First-principles data

Q: What does HSE06 give for Pca2_1 Hf<sub>0.5</sub>Zr<sub>0.5</sub>O<sub>2</sub>:(La,Si) with 6.25% La and 3.12% Si on the cation sublattice and 1.56% charge-compensating V_O on the O sublattice (relaxed lattice parameters and positions (zero stress), one Zr<sub>15</sub>Hf<sub>14</sub>La<sub>2</sub>SiO<sub>63</sub> SQS, no configurational averaging) (remark: not checked against measurements)?
A: The mean optical permittivity is 4.44.